DFT results

tetragonal AlAu12Zn3 (No. 123) by DFT (r2SCAN) → electrons per atom (filled shells, Au 5d) 9.7, band centre from the Fermi level (filled shells, Au 5d) -4.88 eV, electrons per atom (filled shells, Zn 3d) 10, band centre from the Fermi level (filled shells, Zn 3d) -7.87 eV, electrons per atom (filled shells, Al 3p) 2.5, band centre from the Fermi level (filled shells, Al 3p) -4.52 eV
orthorhombic AlInMgS4 (No. 74) by DFT (r2SCAN) → electrons per atom (filled shells, In 5s) 0.9, band centre from the valence band top (filled shells, In 5s) -6.12 eV, electrons per atom (filled shells, In 5p) 1.6, electrons per atom (filled shells, Al 3p) 1.5, electrons per atom (filled shells, S 3p) 4.9, band centre from the valence band top (filled shells, S 3p) -2.13 eV
Ba2LaZnSe5 (Cmc21) by r2SCAN+rVV10 → electrons per atom (filled shells, Ba 5p) 6.0, band centre from the valence band top (filled shells, Ba 5p) -12.33 eV, electrons per atom (filled shells, La 5d) 1.8, electrons per atom (filled shells, La 4f) 0.2, band centre from the valence band top (filled shells, La 4f) -1.13 eV, electrons per atom (filled shells, Zn 3d) 10
tetragonal Ga4Nb2Y (No. 139) by DFT (r2SCAN) → electrons per atom (filled shells, Ga 4p) 2.2, band centre from the Fermi level (filled shells, Ga 4p) -2.98 eV
C4N4Te (P212121) by r2SCAN+rVV10 → electrons per atom (filled shells, Te 5p) 2.9, band centre from the valence band top (filled shells, Te 5p) -2.49 eV
orthorhombic Sc3YZn2 (No. 26) by DFT (r2SCAN) → electrons per atom (filled shells, Y 4d) 2.5, band centre from the Fermi level (filled shells, Y 4d) -1.42 eV, electrons per atom (filled shells, Sc 3d) 2.0, band centre from the Fermi level (filled shells, Sc 3d) -1.20 eV, electrons per atom (filled shells, Zn 3d) 9.9, band centre from the Fermi level (filled shells, Zn 3d) -7.19 eV
trigonal H6LiRb2Rh (No. 164) by DFT (r2SCAN) → electrons per atom (filled shells, Rb 4p) 6.0, band centre from the valence band top (filled shells, Rb 4p) -9.93 eV, electrons per atom (filled shells, Rh 4d) 8.4, band centre from the valence band top (filled shells, Rh 4d) -0.96 eV, electrons per atom (filled shells, H 1s) 1.3, band centre from the valence band top (filled shells, H 1s) -1.82 eV
SrAu6Ga (R-3m) by DFT (r2SCAN) → electrons per atom (filled shells, Au 5d) 9.7, band centre from the Fermi level (filled shells, Au 5d) -4.37 eV, electrons per atom (filled shells, Ga 4s) 1.4, band centre from the Fermi level (filled shells, Ga 4s) -7.02 eV, electrons per atom (filled shells, Ga 4p) 2.5, band centre from the Fermi level (filled shells, Ga 4p) -3.86 eV